First-principles data

HSE06+D3(BJ) gives N substituting for O (next to 1 Cd and 3 Sn) in CdSn2ZnO4 (Pm) (1 in 16) (remark: doubtful: a missing or small moment may come from starting with too little spin, or none) a theoretical widest band gap in the vicinity of the Fermi level of 0.446 eV and a theoretical energy gap between occupied and unoccupied states of 0.000 eV.

Measurements on ZnS0.5Te0.5 (alloy) find a band gap of 2.36 eV. r2SCAN+SOC predicts that ordered ZnS0.5Te0.5 (R3m) has a theoretical widest band gap in the vicinity of the Fermi level of 0.494 eV and a theoretical energy gap between occupied and unoccupied states of 0.494 eV.

r2SCAN+D4 predicts that a neutral S vacancy (site 3 of 3) in Hg3Zn5S3Se5 (P3m1) (calculated in a cell of 48 atoms) has a theoretical widest band gap in the vicinity of the Fermi level of 0.449 eV and a theoretical energy gap between occupied and unoccupied states of 0.449 eV.

DFT (PBEsol) gives Ga2Al4As5Sb (R3) a theoretical widest band gap in the vicinity of the Fermi level of 0.652 eV and a theoretical energy gap between occupied and unoccupied states of 0.652 eV.

HSEsol gives a neutral O vacancy (4-fold site) in RbFeS2O8 (P-3) (calculated in a cell of 36 atoms) (remark: not the ground state) a theoretical widest band gap in the vicinity of the Fermi level of 2.771 eV, a theoretical energy gap between occupied and unoccupied states of 2.771 eV, a total spin magnetic moment of the cell of 15 Bohr magnetons and a maximum spin magnetic moment on a single atom of 4.211 Bohr magnetons.

r2SCAN meta-GGA predicts that a neutral Ga vacancy (site 5 of 6) in InGa6As7 (Cm) (calculated in a cell of 42 atoms) (remark: doubtful) has a theoretical widest band gap in the vicinity of the Fermi level of 0.322 eV.

HSE06 hybrid DFT gives Si substituting for As in Ga3AlP2As2 (Amm2) (1 in 8) a theoretical widest band gap in the vicinity of the Fermi level of 1.432 eV and a theoretical energy gap between occupied and unoccupied states of 0.000 eV.

HSE06 hybrid DFT predicts that a neutral Zn vacancy (6-fold site) in MgZn3Sn2O8 (Imm2) (calculated in a cell of 28 atoms) has a theoretical widest band gap in the vicinity of the Fermi level of 1.487 eV, a theoretical energy gap between occupied and unoccupied states of 0.000 eV and a maximum spin magnetic moment on a single atom of 0.368 Bohr magnetons.

HSE06 hybrid DFT predicts that K2LaYO4 (P2/m) has a theoretical widest band gap in the vicinity of the Fermi level of 5.076 eV and a theoretical energy gap between occupied and unoccupied states of 5.076 eV.

HSE06 hybrid DFT predicts that O-site N (next to 2 Al and 1 V) in AlVO4 (Pnc2) (1 of 16 replaced) has a theoretical widest band gap in the vicinity of the Fermi level of 2.602 eV, a theoretical energy gap between occupied and unoccupied states of 2.602 eV, a total spin magnetic moment of the cell of 1 Bohr magnetons and a maximum spin magnetic moment on a single atom of 0.691 Bohr magnetons.

HSE06 hybrid DFT predicts that a neutral Hg vacancy (site 1 of 2) in Cd5Hg2Te7 (Cm) (42-atom cell) (remark: doubtful) has a theoretical widest band gap in the vicinity of the Fermi level of 0.672 eV.

r2SCAN+D3(BJ) gives Sr substituting for Ba (site 2 of 2) in Ba3HfSn2O9 (P-3m1) (1 in 9) a theoretical widest band gap in the vicinity of the Fermi level of 3.520 eV and a theoretical energy gap between occupied and unoccupied states of 3.520 eV.

HSE06 hybrid DFT gives N-site C (next to 4 Sc and 2 Y) in Y2Sc5AlN8 (C2/m) (1 of 16 replaced) a theoretical widest band gap in the vicinity of the Fermi level of 0.837 eV, a theoretical energy gap between occupied and unoccupied states of 0.837 eV, a total spin magnetic moment of the cell of 1 Bohr magnetons and a maximum spin magnetic moment on a single atom of 0.345 Bohr magnetons.

mBEEF gives Cd-site Tl in rhombohedral UCdO4 (1 of 4 replaced) a theoretical widest band gap in the vicinity of the Fermi level of 1.206 eV and a theoretical energy gap between occupied and unoccupied states of 0.041 eV.

HSE06 hybrid DFT gives F-site S in a sheet of UO2F2 (1 of 14 replaced) (remark: doubtful) a theoretical widest band gap in the vicinity of the Fermi level of 2.288 eV.

Hartree-Fock gives Cu15IrAl16O32 (R-3m) (remark: doubtful) a theoretical widest band gap in the vicinity of the Fermi level of 10.38 eV.